Q: What does GGA-PBE give for a film with its surfaces parallel to the (101) planes of FeNi (thickness ~8 Å, Ru replacing the outermost Fe atoms)?
A: The theoretical band gap is 0.00 eV.

Task: estimate the GGA-PBEsol result for the (101̄0) surface of Cd₃Hg₃S₃Se₂Te (space group No. 157) (12.8 Å thick layer).
Answer: theoretical band gap 0.74 eV

Task: estimate the LDA result for GeHfO₈TiZr (space group No. 82).
Answer: theoretical band gap 2.32 eV

Q: What does HSE give for a sheet of Mo3WTe8 (remark: doubtful: the step to a band edge, which was taken from another method's bands, may not hold here)?
A: The theoretical band gap is 1.70 eV.

Q: What does GGA-PBE give for GeSb₂Se₄ (space group No. 160)?
A: The theoretical band gap is 0.27 eV.

Q: What does rev-vdW-DF2 give for HfN (space group No. 186)?
A: The theoretical band gap is 0.00 eV.
Experimentally, HfN (Fm-3m) has a band gap of 0 eV (a metal, no gap).

Task: estimate the r²SCAN+rVV10 result for a 2D sheet of GeSb₂Se₂Te₂ (space group No. 160) (1 layer thick).
Answer: theoretical band gap 0.36 eV

Task: estimate the HSE06@PBE result for the (010) surface of Na2ZnGeO4 (space group C2/m) (6.1 Å film).
Answer: theoretical band gap 4.09 eV